Calculated properties

HfZrTiN3 (space group P3m1) (-2% uniaxial strain along [0001]) was studied in DFT-PBEsol, where its density of states within about 0.2 eV of the Fermi energy equals 0.336 states/eV per atom, its E_strained − E_unstrained equals 4.675 meV atom⁻¹ and its uniaxial normal stress (compression negative) equals -6.922 GPa.

Mg3ZnTe4 (space group P-43m) was studied in TPSS, where its atomic volume equals 32.9 Å³/atom.